| Formula | Symmetry | Theory | Result | expt. |
|---|---|---|---|---|
| TlLuZnTe₃ | Cmcm | r2SCAN+rVV10 | atomic volume 30.6 A^3/atom | - |
| Ar₄CsKTe | P6̄m2 | HSE06 | calculated minimum direct band gap 2.50 eV | - |
| scheelite-type sodium rhenate(VII) | - | optB86b-vdW | density 5.44 g/cm3; energy relative to competing phases -181 meV atom⁻¹ | density 5.24 g/cm³ |
| holmium oxide chloride | R3̄m | r2SCAN+rVV10 | G 24 GPa; elastic modulus (E) 62 GPa | - |
| KMnSb | P4/nmm | r2SCAN+rVV10 | transport spin polarization for the optimal current direction 0.0 %; largest altermagnetic splitting between spin-up and spin-down bands 0.00 eV; mean altermagnetic band splitting 0.000 eV | - |
| Na₂HfTeO₆ | P2₁/c | HSE06 | calculated energy band gap 4.96 eV | - |
| LiFeZnP₂ | P4̄m2 | r²SCAN | ΔH_f -0.34 eV/atom | - |
| K2CrCl4 | Cmce | r2SCAN+U | density 2.33 g/cm3; energy relative to competing phases -6 meV atom⁻¹ | - |
| MnPd₂O₆ | P3̄1m | r2SCAN+U | calculated minimum direct band gap 1.94 eV | - |
| NbCo₂B | P2₁/c | r²SCAN | ΔH_f -0.38 eV/atom | - |
| Rb₂NaCrF₅ | P4/mmm | r²SCAN | ΔH_f -2.89 eV/atom | - |
| Na₂OsTaO₆ | C2/m | r²SCAN | largest atomic magnetic moment 1.21 Bohr magnetons; volume magnetization μ_0M 0.00 T; abs(P(E_F)) 0.0 %; energy advantage of parallel spin alignment over the best alternative arrangement -176 meV per magnetic atom | - |